Computed values

Formula & Space group & System & Theory & Remark & Result \\
\hline
the reaction MoOCl4* → MoOCl3* + Cl* on Si-terminated tetragonal MoSi2(112) precovered with 16.9 Si per nm² & - & 1.24 nm² cell & harmonic transition-state theory on RPBE//rev-vdW-DF2 & the surface itself rearranges; the layer rearranges into a lower form than its reference; the layer has a lower arrangement that the search missed; the barrier may be too high, as the path starts above the reactants' lowest state; the saddle has no imaginary mode on a rigid slab; counts from the reactant's rearranged layer; the saddle is mainly another motion than the bond's breaking; may be too fast, as any rise to the separated fragments isn't counted & lg(k$_{fwd}$/s⁻¹) at 200 °C 13.0; lg(k$_{fwd}$/s⁻¹) at 300 °C 13.1; lg(k$_{fwd}$/s⁻¹) at 400 °C 13.1 \\
amorphous Ga-Zn mixed oxide with a molar Ga-to-Zn ratio of 2:1 & - & O atom (bonded to 3 Ga; 2.37 Å from the defect) at an O vacancy with one H 2.3 Å away (charge -1; as H on metal; the missing O was bonded to 2 Ga and 1 Zn; the metals nearest to the vacant site are Zn at 1.2 Å, Ga at 1.7 Å, Ga at 2.5 Å, Ga at 3.0 Å and Ga at 3.1 Å) & r²SCAN & such values missed their lab check; a learned potential made the glass; metals trap two of the electrons & C_Q(¹⁷O) 6.13 MHz; asymmetry parameter η of the electric field gradient tensor 0.48 \\
amorphous In-Ga mixed oxide with a molar In-to-Ga ratio of 1:1 & - & Ga atom (bonded to 4 O; 3.31 Å from the defect) at an O vacancy holding two H (charge 0; as two H on metals; the missing O was bonded to 2 In and 2 Ga; nearest metals Ga at 2.2 Å, Ga at 2.2 Å, In at 2.3 Å, In at 2.8 Å and In at 3.4 Å) & r²SCAN & not checked against measurements; a learned potential made the glass; with the core hole its sign may differ & initial-state Ga 1s binding energy relative to the average for gallium in the defect-free film -0.18 eV; defect-induced initial-state shift in the Ga 1s binding energy of the same atom 0.13 eV \\
amorphous multicomponent oxide with In, Ga and Zn cations in a mole ratio of 2:1:3 & - & O atom (bonded to 3 In and 1 Zn; 3.37 Å from the defect) at an O vacancy (charge +2; the missing O was bonded to 2 In and 1 Zn; nearest metals In at 2.3 Å, In at 2.5 Å, Zn at 2.8 Å, Ga at 2.9 Å and Ga at 3.0 Å) & r²SCAN & such values missed their lab check; a learned potential made the glass & C_Q(¹⁷O) -3.17 MHz; asymmetry parameter η of the electric field gradient tensor 0.43 \\
single Si atom adsorbed on clean InAs(110) & - & - & r2SCAN+rVV10 & not checked against measurements; a lower site may have been missed; the adatom is metastable, as it's lower once it enters or rearranges the surface & adatom binding energy relative to the free atom (negative = bound) -2.814 eV \\
the aqueous cleavage of the Si-C bond of SiF3-CH2SiH3 (a cluster model of SiC or SiCO) by HF with H3O⁺ & - & 3 further explicit waters, etchant at 1 mol/L, its parts already together, associative path & ωB97M-V/SMD//B3LYP-D4 & this method missed its lab check & ΔG of the reactant complex vs. separated reactants (25 °C) 31.4 kJ/mol; ΔG$_{TS1}$ referenced to the separate reactants (Si–F bond making and H transfer, T = 25 °C) 48.3 kJ/mol; Gibbs free energy of the intermediate (adduct) relative to the separated reactants at 25 °C 37.6 kJ/mol; Gibbs energy of the Si–C cleavage/H-transfer transition state (TS2) at 25 °C measured from the reactants at infinite separation 150.2 kJ/mol; Gibbs free energy change from the separated reactants to the product complex at 25 °C -41.4 kJ/mol \\
adsorbed CHC(O)O on Rh(100) & - & - & optB88-vdW//rev-vdW-DF2 & the same calculation in rev-vdW-DF2 missed its lab check & formation energy relative to CH$_4$(g), H$_2$O(g) and H$_2$(g) 2.41 eV \\
the reaction CH2CC(O)O* → CHCC(O)O* + H* on Ir(100) & - & - & harmonic transition-state theory on rev-vdW-DF2 & this method missed its lab check on barriers & lg(k$_{fwd}$/s⁻¹) at 200 °C 9.7; lg(k$_{fwd}$/s⁻¹) at 300 °C 10.3; lg(k$_{fwd}$/s⁻¹) at 400 °C 10.8; common logarithm of the rate constant of the back reaction in s⁻¹ per site, at 300 °C and unit coverages 7.4 \\
bare (010) face of beta-Ga$_2$O$_3$ & - & surface O atom (bonded to 4 Ga; 1.6 Å below the adsorbate-free surface's top heavy atom) beside reacted AsH3 (split into AsH2 (on Ga) and H (on O)), coverage 0.73 × 10¹⁴ cm⁻² & r2SCAN on r2SCAN+rVV10 geometries & the surface is metastable, as it has a lower form; other products may be lower & Bader charge on O in the ground state -1.30 e; final-state Bader charge of O, including the core-hole charge -0.81 e \\
HfZrO$_4$ (HZO) & Pc, #7 & $\mathrm{S_{O}}$, polar orthorhombic phase, Hf and Zr in alternate (001) planes, charge 0, at a 3-fold site of O, C1 symmetry, atom: the defect's S, with 2 Hf, 2 Zr and 5 O as neighbours & RPBE at r2SCAN's lattice & - & ω$_E$ (stiffest axis, all other atoms clamped) 500 cm^-1 \\
slab model of the tetragonal HfO$_2$ (110) surface (P42/nmc, free-standing, 6 cation layers) & - & indexed with a = 3.6 Å, b = 3.6 Å, c = 5.2 Å, clean slab biaxially strained by +1.5%, symmetry fixed & r2SCAN+rVV10 & not checked against measurements; keeps its phase only while its symmetry is held & energy relative to the most stable structure found for this film 231 meV per cation \\
α-cristobalite SiO2(101) with 4.9 single silanols per nm² & - & band of the O-H stretch of hydrogen-bonded OH bonded to Si (one mode per cell) at the reacting site after the step O-Ru(C5H5)* + H2O + H2O → O-Ru(OH)* + CpH + H2O (earlier: RuCp2 binds at O-H and loses Cp as CpH), 1.6 nm² cell & r2SCAN+rVV10 & such values missed their lab check in r2SCAN+rVV10; the product may have lower forms & harmonic vibrational frequency 3307 cm^-1; harmonic wavenumber with deuterium substituted for hydrogen 2414 cm^-1 \\
ScAl$_7$N$_8$ & Cm, #8 & $\mathrm{Pd_{i}}$, ordered alloy, at the chemical-potential limit that minimizes the defect formation energy, μ_Pd = -0.13 eV referenced to the element & r2SCAN with HSE06 band edges & a lower state may be missing; not converged with the cell's size; the host itself is unstable; the chemical potentials are unsure; not checked against measurements & E$_{form}$ at the VBM (q = 0) 5.21 eV; E$_{form}$ at the VBM (q = -1) 10.43 eV; E$_{form}$ at the VBM (q = -2) 15.71 eV; E$_{form}$ at the VBM (q = -3) 21.32 eV; formation energy with the Fermi level at midgap 5.21 eV \\
a Si dangling bond (backed by three N) with added S near the interface of Si3N4 on the polar faces of GaN & - & 1.0 Å into the amorphous Si3N4 from interface 2, the N face, (000-1), of GaN against Si3N4 & r²SCAN & one site in one model; the site was built around H, so may be tight; a lower structure may be missing; the passivant also bonds to other atoms; not checked against measurements & sulfur binding energy (positive when bound, relative to the free atom) for a charge-conserving reaction at q = -1 4.82 eV; energy released on binding a free S atom with the Fermi level at the bottom of the GaN conduction band 4.46 eV \\
amorphous In-Ga mixed oxide with a molar In-to-Ga ratio of 1:2 & - & nearest metal to an H on metal at an O vacancy holding two H (charge +2) & r2SCAN ΔSCF & not checked against measurements; a learned potential made the glass; without the cell's charged background, about 0.2 eV higher per unit of positive charge; some sites aren't minima in HSE06; some sites include a lasting rearrangement of the glass & Ga 2p BE shift vs. the defect-free film's Ga mean (average of 8 Ga sites) 0.20 eV; minimum Ga 2p core-level binding-energy shift over 8 Ga sites (relative to the Ga mean in the defect-free film) -0.04 eV; highest Ga 2p core-level shift among 8 Ga sites, relative to the mean Ga 2p binding energy of the defect-free film 0.53 eV; mean Ga 2p binding-energy shift of the 4 sites coordinated by 3 O and 1 H, referenced to the mean for Ga in the defect-free film 0.20 eV; mean Ga 2p binding-energy shift of the 4 sites coordinated by 4 O and 1 H, referenced to the mean for Ga in the defect-free film 0.21 eV \\
otherwise H-covered Si(110) & - & those unreacted Si-H bonds that were held in place (9 per cell) around the step Si2H5* → SiH* + SiH4(g) (at two bonded surface atoms (Si-Si2H5 and Si-H)), 1.3 nm² cell & finite-field PBEsol & not checked against measurements; the product may have lower forms; each bond is taken as a local mode & total integrated IR intensity of their stretching bands after the step (out-of-plane polarization) 49 km/mol \\